Simulation summary

Hg2CdTe3 (Imm2), temperature: 300 by Boltzmann equation in r²SCAN+rVV10 (remark: without scattering by electrons) -> mean lattice thermal conductivity in r2SCAN with dispersion forces at 300 K 0.70 W/(m K), lattice thermal conductivity in its worst direction at 300 K by the Boltzmann equation in r2SCAN 0.62 W/(m K), ratio of the best direction's lattice thermal conductivity to the worst's at 300 K by the Boltzmann equation in r2SCAN 1.12